Calculated properties

Compound & Space group & Method & Result \\
\hline
CsCuZrTe3 & Cmcm & DFT-r2SCAN & E$_{form}$ -0.98 eV atom⁻¹ \\
B$_2$HfO$_6$Pb & No. 148 & DD-RSH-CAM with spin-orbit coupling & calculated DD-RSH-CAM direct–fundamental gap difference E$_g$,dir − E$_g$ 0.18 eV \\